First-principles data

Compound; Space group; Functional; Bulk modulus B_0 [GPa]
monoclinic Ga₂Al₄As₃Sb₃; Pm; PET-OMat-S (machine-learned potential); 54